First-principles data

Within HSE06, a Nb atom occupying a Pb lattice site in lead zirconate (Pbam) (4h Wyckoff site, 8 O neighbours, mean distance 2.73 Å) is found to have a shortest Nb–O bond length, q = +3 of 1.92 Å, a niobium displacement from the lattice site in the +3 charge state of 0.47 Å, a shortest Nb–O bond length, q = +2 of 1.97 Å, a niobium displacement from the lattice site in the +2 charge state of 0.61 Å, a shortest Nb–O bond length, q = +1 of 2.09 Å and a niobium displacement from the lattice site in the +1 charge state of 0.67 Å.